According to r2SCAN on HSE06 geometries, substitutional Ir (Ir_Si) in diamond cubic silicon (space group Fd-3m) (charge 0, spin 1/2, about C3v symmetry, nucleus: Si with 4 Si at 2.36 Å, 7.79 Å from the atom with the most spin, mean of 3 alike) (remark: rough, as it's sensitive to the k-mesh; the isotropic part lacks core polarization) has an isotropic part of the ²⁹Si hyperfine tensor of -3.89 MHz and an anisotropic HF interaction constant b for ²⁹Si (defined by A∥ = a + 2b) of -1.05 MHz.